orthorhombic Co2Ru4NbTa (Pmm2), Pb replacing Ta (Pb_Ta), 1/4 substitution by BEEF-vdW -> average DOS within approximately ±0.4 eV of the Fermi level 1.239 states/eV per atom
tetragonal NiHfSi2 (P4/nmm), Fe replacing Ni (Fe_Ni), 1/8 substitution by HSE06 -> average DOS within approximately ±0.4 eV of the Fermi level 0.388 states/eV per atom
Co2ZnSi (Cmmm) by HSE06 -> volume 10.8 Å³ per atom
magnesium aluminium oxide spinel (Fd-3m), Pd replacing Al (Pd_Al), 1/16 substitution by r2SCAN -> total spin magnetic moment of the cell 1 μB, largest local spin magnetic moment μ_spin 0.582 μB
tetragonal ScLaP (I4/mmm) by PBEsol -> average DOS within approximately ±0.4 eV of the Fermi level 1.210 states/eV per atom
triclinic Sn5Cd4GeO16 (P-1), neutral Sn self-interstitial (Sn_i), 26 atoms per supercell, pure elements as reference by r2SCAN -> defect formation enthalpy ΔHf 0.99 eV
Pt7Ag2 (P-31m), (0001) surface, 13.8 Å film by WC (remark: doubtful: it includes the strain energy of another functional's geometry) -> surface energy σ 1.56 J m-2
rhombohedral Pd2Te3 (R-3), neutral Pd vacancy defect (Vac_Pd) (8-fold site), periodic cell with 40 atoms by r2SCAN -> average outward breathing displacement of the defect's nearest neighbours -0.069 Å, displacement d_max of the most displaced host atom 0.172 Å
tetragonal ScY2Te2 (P4/mbm), (100) slab, 12.0 Å thick film by PBEsol -> WF 3.49 eV
triclinic Al2Pd5 (P-1), neutral Al vacancy defect (Vac_Al), periodic cell with 28 atoms by LDA -> average DOS within approximately ±0.4 eV of the Fermi level 0.432 states/eV per atom
rhombohedral LuFrSe2 (R-3m), (11-20) slab, 10.3 Å thick film by HSE12s -> valence band maximum below the vacuum level 4.41 eV
trigonal TiHf2S2Se4 (P-3m1), Nb replacing Hf (Nb_Hf), 1/8 substitution by rVV10 -> average DOS within approximately ±0.4 eV of the Fermi level 0.396 states/eV per atom
monoclinic Mo3WTa (Cm) by r2SCAN -> cell length a 13.12 Å, unit-cell edge length b 4.494 Å, unit cell dimension c 2.767 Å, D_calc 13.42 g/cc, average nearest-neighbour interatomic distance 2.728 Å, β angle of the conventional unit cell 98.05 °
stannite-type copper cadmium tin selenide by HSE12s -> calculated gap between the highest occupied and lowest unoccupied levels 0.820 eV
rhombohedral Sr4N2HBr (R-3m), S replacing N (S_N), 1/8 substitution by r2SCAN+D4 (remark: doubtful: it includes the strain energy of another functional's geometry) -> energy of substitution -1.37 eV
Ba4Ge2O (P21/m), Pb substituting for Ge (site 1 of 2), 1 in 8 by HSE06 -> average DOS within approximately ±0.4 eV of the Fermi level 0.204 states/eV per atom